Simulation summary

Within r2SCAN+rVV10, Ag12Al5Ga (P-62m) is found to have a formation energy of -0.05 eV per atom.
Within GGA-PBEsol, the (10-11) face of TiCo6Si6 (P6/mmm) (10.9 Å film) is found to have a γ_surf of 2.40 J/m2.
Bi substituting for Ta in GdTaO4 (P2/c) (1 in 4) was studied in HSE06, where its substitutional energy equals 8.39 eV.
Within LDA, a cadmium-on-tin substitution (CdSn) in Ti5Sn3 (P6_3/mcm) (1 in 12) (remark: doubtful: it includes the strain energy of another functional's geometry) is found to have a substitutional energy of 1.37 eV.
Within HSE06, LaCu3P2 (C2/m) (remark: doubtful: it includes the strain energy of another functional's geometry) is found to have a formation energy of -0.71 eV per atom.
Rb3AuBr2 (Immm) was studied in MACE-MPA-0 (machine-learned potential), where its incompressibility equals 13 GPa.
LaMnSiN (P4/nmm) was studied in PBEsol+DMFT, where its largest lasting magnetic moment of any d shell in the paramagnetic regime equals 1.947 Bohr magnetons and its maximum equal-time d-shell moment equals 2.620 Bohr magnetons.
SnS2 (Fd-3m) was studied in DD-PBE0, where its calculated widest gap in the density of states around EF equals 2.246 eV and its calculated HOMO-LUMO energy gap ΔEHL equals 2.246 eV. As measured, SnS2 (phase not stated) has a band gap of 2.18 eV (bulk).
A manganese-on-silicon substitution (MnSi) (site 1 of 2) in Fe2P-type Pd2Si (5.56% Mn) was studied in r²SCAN, where its a equals 6.482 angstrom, its unit-cell parameter c equals 3.516 angstrom, its average bond length at the dopant site (9 nearest neighbors) equals 2.575 angstrom and its ΔV_atom/V_atom equals 0.799 %.
Sr5Pt2Sn (Fmmm) was studied in r²SCAN, where its DOS near EF (about ±0.4 eV) equals 0.544 states/eV per atom.
Within HSE12s, ScMnFe4 (F-43m) is found to have a DOS near EF (about ±0.4 eV) of 0.543 states/eV per atom, a spin polarization near EF of -31.16 % and a largest local spin magnetic moment μ_spin of 4.428 Bohr magnetons.
Within r2SCAN+SOC, TiTa6W (Pm-3) is found to have a DOS near EF (about ±0.4 eV) of 0.924 states/eV per atom.
Within HSE06, a rubidium-on-cesium substitution (RbCs) in Cs2AuH5 (I4mm) (1 in 8) (remark: doubtful) is found to have a calculated widest gap in the density of states around EF of 2.284 eV.
Within MACE-MPA-0 (machine-learned potential), TiPdSi (Pnma) is found to have a formation energy of -0.85 eV per atom.
Ni3Co2Pt (Pm) was studied in EAM (force field), where its incompressibility equals 188 GPa.
Within HSE06, La2Ir3CuAl4 (C222) is found to have a DOS near EF (about ±0.4 eV) of 0.568 states/eV per atom.